Within r2SCAN+rVV10, an orthorhombic MoP₂ (111)/orthorhombic BaSiO₃ (001) stack (remark: this method failed a lab check: work of separation) is found to have a work of separation of 0.745 J/m².
a cubic Ir (100)/cubic RuS₂ (100) stack was studied in r2SCAN+rVV10, where its shortest distance across equals 2.23 Å and its interface dipole equals 0.856 eV.
a fcc Au (111)/hexagonal CuAlO₂ (11-20) stack, lattice match 2 was studied in r2SCAN+rVV10, where its shortest distance across equals 2.58 Å and its interface dipole equals 0.764 eV.
Im-3m Ta(110) on I-42d CuGaSe2(101) was studied in r2SCAN+rVV10 with HSE06 band edges (remark: this method failed a lab check: a barrier's change between two metals on one substrate), where its electron barrier equals 0.460 eV and its hole barrier equals 0.904 eV.